B2GP-PLYP-D3(BJ)//ωB97X-D3(BJ) run on gas-phase dissociative ionization e⁻ + Zn(OH)(hfac) → Zn(hfac) + OH⁺ + 2 e⁻, hfac: hexafluoroacetylacetonato (remark: not checked against measurements) finished: 0 K thermochemical threshold energy = 17.01 eV
r2SCAN+rVV10 run on wurtzite-structure ZnO with 33.3% of its cation sites occupied by Mg, σ = 0, Zn32Mg16O48 SQS (one configuration), lowest path found for P reversal of 48 f.u., no constraint on the path finished: transition-state volume per cation = 22.54 Å³, transition-state c/a ratio = 1.333, calculated bandgap energy (at the transition state) = 2.11 eV
PBEsol on r2SCAN+rVV10 geometries run on zero-bias junction of FE Hf0.5Zr0.5O2(001) (Pca2_1) with Ti-terminated TiN(111) on both sides, 8 cation planes across the film, ordered alloy, misfit taken up by straining the rock-salt TiN, abrupt single-domain approximation, P measured from cubic fluorite, 1/2 O inserted per terminal cation at the top interface, upward polarization (remark: not checked against measurements) finished: out-of-plane electric field E_z inside the film (negative if antiparallel to P) = -2.0 MV/cm
r2SCAN+rVV10 run on wurtzite-structure Al0.67Sc0.33N with 16.7% of its cation sites occupied by La, (0001) film, ε_xx = ε_yy = -3%, single SQS cell (Al24Sc16La8N48) (remark: not checked against measurements) finished: ε_11^S (static, ⊥ c) = 13.91, c-axis static dielectric constant, strain-clamped = 16.10